V3In [Pm-3n, no. 223] was studied in revTPSS, where its N(E) within ~0.2 eV of EF equals 1.911 states/eV per atom. Hf2ZrC3 [I4/mmm] was studied in BEEF-vdW, where its formation energy per atom equals -1.0 eV per atom. Within LDA, PbHg2MgS4 [I-4] (remark: doubtful: it includes the strain energy of another functional's geometry) is found to have a formation energy per atom of -0.6 eV per atom. Within MACE-MPA-0 (machine-learned potential), NbMn4Cd [F-43m, no. 216] (fixed NbMn4In cell) (remark: without LO-TO splitting) is found to have a top zone-centre optical mode of 207 1/cm. Within r2SCAN, BaSnO3 [Pnma, no. 62] is found to have a highest Gamma-point phonon wavenumber of the calculated cell of 692.9 1/cm. TlMgYCl6 [P312, no. 149] was studied in r2SCAN, where its lowest ω_opt(Γ) (< 0 if imaginary) equals 35.70 1/cm, its mean high-frequency relative permittivity equals 2.876, its n∞ (orientational average) equals 1.696 and its optical anisotropy Δn (ne − no) equals -0.012. Within r2SCAN+SOC, Ti3C2Ta [P63/mmc] is found to have a N(E) within ~0.4 eV of EF of 0.582 states/eV per atom. Within HSE06, NiAs-type AlP [P63/mmc] (at 2 GPa) is found to have a lowest ω_opt(Γ) (< 0 if imaginary) of 193.2 1/cm. Fe4Pt5 [I4/mmm] was studied in MACE-MPA-0 (machine-learned potential) (remark: doubtful: the cell is unstable against strain in DFT), where its shear modulus (VRH average) equals 89.03 GPa, its aggregate Young's modulus Y (VRH) equals 233.8 GPa, its elastic tensor component C11 equals 334.1 GPa, its elastic tensor component C12 equals 117.9 GPa, its elastic tensor component C13 equals 171.6 GPa and its elastic tensor component C33 equals 286.7 GPa. Within HSE06, MoSi2-type Ti2Pd [I4/mmm, no. 139] is found to have a lowest ω_opt(Γ) (< 0 if imaginary) of 150.3 1/cm. Within r2SCAN+rVV10, NaAg2AlF6 [R-3, no. 148] is found to have a formation energy per atom of -2.7 eV per atom. KLi2PS4 [I-42m, no. 121] was studied in r2SCAN, where its volumetric mass density equals 2.055 g/cm3, its mean nearest-neighbour (NN) spacing equals 2.306 Å, its a-axis lattice constant equals 6.497 Å, its c equals 8.123 Å and its ⟨dNN⟩ (P site, 4-fold coordination) equals 2.052 Å.